At the PET-MAD-S 1.6 (machine-learned potential) level, Ba4Mo2SO7 (space group C2/m) shows a volume of 16.8 Å³ per atom. According to r²SCAN, the neutral V_Te defect (site 2 of 2) in Y8CGe3Te4 (space group R-3m) (32-atom simulation cell) has a mean outward shift of the defect site's first shell of neighbours of 0.018 Å and a largest shift of a host atom of 0.038 Å. At the r²SCAN+rVV10 level, the Si_P defect (site 3 of 3) in In7NP6 (space group Cm) (on 1 of 12 sublattice sites) shows a substitution energy of 1.98 eV. According to vdW-DF2, C substituting for P in Rb2Mg3GeP4 (space group C222) (1 in 16) has a net spin moment of the cell of 1 μB and a largest spin moment on one atom of 0.690 μB. According to PBEsol, ordered Hf0.75Zr0.25Se2 (space group P1) has a mean electron effective mass of 0.55 electron masses. According to HSE06, a Ga2Al2P3As(11-20) slab (space group P3m1) (7.8 Å thick layer) has an electron affinity of 3.56 eV. At the LDA level, the neutral Se_i defect in ordered Hg0.4Zn0.6Se (space group Cm) (30-atom cell, μi = μi(pure element)) (remark: doubtful: it includes the strain energy of another functional's geometry) shows a formation energy of 1.24 eV. According to PBEsol, the neutral V_Te defect (4-fold site) in Sr2Bi2O2Te3 (space group C2/m) (27-atom simulation cell) has a calculated widest gap near the Fermi level of 0.551 eV and a calculated gap between filled and empty levels of 0.551 eV.